compound, symmetry, system, theory, result
Rb2PtCl6, Fm-3m, Cl vacancy, r2SCAN+rVV10 with HSE06 band edges, number of unpaired electrons in the +1 charge state 0.00; number of unpaired electrons in the 0 charge state 1; number of unpaired electrons in the -1 charge state 0.00
Ba(NO3)Cl, Pnma, S on Cl's site, HSE06 hybrid DFT, (+3/+2) thermodynamic transition level above the valence band edge 0.61 eV; (+3/+2) thermodynamic transition level below the conduction band edge 4.28 eV; (+2/+1) thermodynamic transition level above the valence band edge 0.78 eV; (+2/+1) thermodynamic transition level below the conduction band edge 4.12 eV; (+1/0) thermodynamic transition level above the valence band edge 2.54 eV; (+1/0) thermodynamic transition level below the conduction band edge 2.36 eV
krieselite (Al₂GeO₄F₂), -, "(100) facet, a half-occupied layer of O₂F₄ termination above 2 Al", r2SCAN meta-GGA, outward displacement of the outermost O atoms relative to the slab centre -0.12 Å
monoclinic Mg₂V₄O₉, "C2/c, No. 15", -, r2SCAN meta-GGA, shortest V–O bond length 1.85 Å; shortest Mg–O bond length 2.01 Å
cubic La₂Ir₂O₇, "Fd-3m, No. 227", -, r2SCAN meta-GGA, formation energy from the elements -2.2 eV atom⁻¹
wurtzite indium phosphide, "P6₃mc, No. 186", In self-interstitial, HSE06 hybrid DFT, (+2/+1) thermodynamic transition level above the valence band edge 0.28 eV; (+2/+1) thermodynamic transition level below the conduction band edge 1.19 eV; (+1/0) thermodynamic transition level above the valence band edge 1.48 eV; (+1/0) thermodynamic transition level below the conduction band edge 0.00 eV
LiTi3S6, P-3m1, -, r2SCAN+rVV10, formation energy from the elements -1.6 eV atom⁻¹
orthorhombic trinickel boride (Ni₃B), "Pnma, No. 62", "(001) facet, B termination above Ni", r2SCAN meta-GGA, surface formation energy 2.5 J m⁻²